formula; symmetry; case; theory; remark; result
melt-quenched amorphous InGaZnO4 (quench rate 3 K/ps); -; Ga atom (bonded to 4 O at 1.82 to 1.90 Å), no defects, quench #5; LAK on r²SCAN geometries; "such values missed their lab check; a learned potential made the glass"; ⁷¹Ga quadrupole coupling constant (C_Q) 18.5 MHz
gaseous PCl2(OtBu); -; name: (tert-butoxy)dichlorophosphine; binary-encounter-Bethe (BEB) theory on Hartree-Fock orbitals with an ωB97M-V threshold; not checked against measurements; "maximum total electron-impact ionization cross section 20.2 Å²; position of the maximum in the electron ionisation cross-section 76 eV"
quartz (SiO2); P3221; F–B defect pair (F(i)–B(Si)), charge -1, spin 1/2, about C1 symmetry, nucleus: Si with 5 O at 1.64 to 1.84 Å, 1.84 Å from the atom with the most spin; r²SCAN on HSE06 geometries; -; Voronoi spin population of the atom -0.011 electrons
non-crystalline Al2O3 with 7.2 surface OH groups per square nanometer; -; "reaction MoCl5 → MoCl4* + Cl* at a full inhibitor layer of iodoethane (bound by EtI + H* → C2H5* + HI; 4.5 per nm²), less one molecule per cell,, 1.11 nm² slab cell, gas phase at 10 Pa"; transition-state theory on HSE06-D3(BJ)//r²SCAN+rVV10; "not checked against measurements; a higher saddle may lie on the way; a product has no bond to the surface, and might desorb; a surface atom is drawn up, over an unknown barrier; an unconfirmed saddle; one patch of a glass that a learned potential made; other bonds change too; the product can fall back, so it assumes a further step that takes 1 s; the slab has a lower form; with estimated vibrations"; "lg(r_net / s⁻¹) per site, competing pathways excluded, T = 250 °C 2.5; lg(r_net / s⁻¹) per site, competing pathways excluded, T = 400 °C 1.5; lg(r_net / s⁻¹) per site, competing pathways excluded, T = 550 °C -1.0"
isolated neutral Kr–Au atom pair; -; ΔE = E_pair − ΣE_atom, lowest electronic state identified; scalar-relativistic CCSD(T); not checked against measurements; two-body interaction energy at 3 Å separation 0.043 eV
BeRh; Pm-3m; -; r²SCAN + Boltzmann transport; this method missed its lab check; "resistivity due to electron-phonon scattering at 295 K 5.98 uOhm cm; resistivity due to electron-phonon scattering at 373 K 7.80 uOhm cm; resistivity due to electron-phonon scattering at 673 K 13.9 uOhm cm"
gaseous Bi(SH)2; -; name: bis(sulfanyl)bismuth; ωB97X-D3(BJ); -; "Bi–S interatomic distance (central atom to ligand) 2.482 Å; angle subtended at Bi by two S atoms 95 degrees"
Ru; P63/mmc; dissolved Hf; r2SCAN meta-GGA; this method missed its lab check on differences between solutes; activation energy for vacancy-mediated diffusion at equilibrium, referenced to the most stable site 4.75 eV
gaseous InF3(SMe2); -; name: (dimethyl sulfide)trifluoroindium; ωB97M-V//ωB97X-D3(BJ); -; "S 3p character of the vertically ionized orbital 70 %; F 2p character of the vertically ionized orbital 12 %; H 1s character of the vertically ionized orbital 10 %; √⟨r²⟩ of the orbital emptied upon vertical ionization 1.9 Å"
Langmuir–Hinshelwood step Al(CH3)3Cl* + MoCl4* → Al(CH3)2Cl* + Mo(CH3)Cl4* on Mo(321); -; -; harmonic transition-state theory on rev-vdW-DF2; "this method missed its lab check on barriers; the barrier may be far too high, as the path may not begin at the reactant's lowest pose; only an estimate, as no saddle converged; further bonds break past the saddle"; "base-10 logarithm of the per-site forward rate constant in s⁻¹ at 200 °C and unit coverages -1.1; base-10 logarithm of the per-site forward rate constant in s⁻¹ at 300 °C and unit coverages 1.3; base-10 logarithm of the per-site forward rate constant in s⁻¹ at 400 °C and unit coverages 3.0; log10 k_b (s⁻¹ per site, unit coverages) at 300 °C -0.2"
gaseous SiH(NHtBu); -; name: (tert-butylamido)hydridosilicon; ωB97X-D3(BJ); -; "Hirshfeld charge of the silicon atom 0.14 e; Hirshfeld atomic charge of the terminal H on the Si centre -0.12 e; Hirshfeld charge on the tert-butylamido ligand -0.02 e"
W substituting for Si at the (011) twin boundary in C54 TiSi2; -; one solute atom per 1.13 nm², with a the shortest axis and c the longest; DFT (PBEsol); not checked against measurements; Rice-Wang change in work of separation per solute atom, solute at its most stable site on either fracture surface (negative if embrittling) -0.81 eV